First-principles data

MoAg$_{2}$Br$_{6}$ (R-3, #148) by r²SCAN+rVV10 -> cell volume per atom 27.0 Å³ per atom
C$_{2}$Cl$_{3}$N (P2$_{1}$/c, #14), at 1.5 GPa by HSE06+D3(BJ) -> calculated direct gap E$_{g}$,dir 5.796 eV, reciprocal of the direction-averaged inverse hole effective mass 2.656 mₑ
C12H12Cl4AuN2 (P-1, no. 2), P = 1.5 GPa by HSE06+D3(BJ) -> density of electronic states g(E) within roughly 0.4 eV on either side of the Fermi level 0.081 states/eV per atom
Ca$_{2}$OF$_{2}$ (P-3m1, #164) by PBEsol -> incompressibility 91 GPa